Computed values

Formula	System	Method	Remark	Result
reaction Rh(CH2CHCHCH2)(Cp)* → Rh(CH2CHCHCH2)* + (Cp)* on Rh(100)	-	harmonic transition-state theory on r2SCAN+rVV10//rev-vdW-DF2	the same calculation in rev-vdW-DF2 missed its lab check on barriers; it probably has a faster way to split	log10 of the reverse rate coefficient in s⁻¹ per surface site at 300 °C, for unit coverages of the reacting species -0.1; log10 of the reactive sticking coefficient at 300 °C 0.0
reaction Ru(C6H6)(chd)* → Ru(cyclo[CH2CHCHCHCHCH])(C6H6)* + H* on Ru(10-11)	chd: 1,3-cyclohexadiene	harmonic transition-state theory on r2SCAN+rVV10//rev-vdW-DF2	the same calculation in rev-vdW-DF2 missed its lab check on barriers; an adsorbate's ring lies on the surface, and has nearly left its metal	log10 of the reverse rate coefficient in s⁻¹ per surface site at 300 °C, for unit coverages of the reacting species -27.9
the reaction Si3H8* → SiH3SiHSiH3* + H* on Si-terminated NbSi2(10-12) precovered with 7.8 CH3O per nm²	1.53 nm² cell	harmonic transition-state theory on r2SCAN+rVV10//rev-vdW-DF2	the same calculation in rev-vdW-DF2 missed its lab check on clean surfaces' barriers; the surface itself rearranges; the layer rearranges into a higher form than its reference, and a lower one may exist; the barrier may be too low, as DFT didn't follow the whole path	log10 of the reverse rate coefficient in s⁻¹ per surface site at 300 °C, for unit coverages of the reacting species 3.0
bond scission step SiH$_{2}$I$_{2}$* → SiHI$_{2}$* + H* on the Ni/Si-terminated (111) facet of NiSi at an initial coverage of 5.2 I* per nm²	in-plane cell area 1.16 nm²	harmonic transition-state theory on RPBE//rev-vdW-DF2	the layer rearranges into a higher form than its reference, and a lower one may exist; an adsorbed state may be short-lived	log10 of the reverse rate coefficient in s⁻¹ per surface site at 300 °C, for unit coverages of the reacting species 8.3